Calculated properties

## Ir in Fm-3m, random distribution of W on the Ir sublattice, defect-to-lattice-site ratio 2.9:100
PBEsol results
typical W–W nearest-neighbor distance: 4.50 Å
typical nearest-neighbor distance from W to Ir: 2.67 Å
typical Ir–Ir nearest-neighbor distance: 2.69 Å